Within r2SCAN, CaLaNi$_2$O$_5$ in P4/mmm, tetragonal is found to have a largest atomic spin magnetic moment of 1.200 μB.
Within PBE+U, PbMnF$_5$ in C2/c, monoclinic is found to have a largest atomic spin magnetic moment of 3.840 μB.
Ca$_3$CrMnO$_6$ in R$\bar{3}$c, rhombohedral was studied in r2SCAN, where its largest atomic spin magnetic moment equals 4.050 μB.
K$_2$NiAs$_2$O$_7$ in P2$_1$2$_1$2, orthorhombic was studied in r2SCAN, where its largest atomic spin magnetic moment equals 1.690 μB.